Computed values

HfSnGe2O8 (P2/m); HLE16; m_h* (harmonic average over directions) 1.976 mₑ